DFT results

Formula, System, Method, Remark, ΔE_ads (negative for stable adsorption) [eV]
(CH3)3CNH2* on Mo(110) with C5H5 preadsorbed at 2.3 nm⁻², 1.75 nm² cell, optB88-vdW//rev-vdW-DF2, the same calculation in rev-vdW-DF2 missed its lab check on clean surfaces, -1.16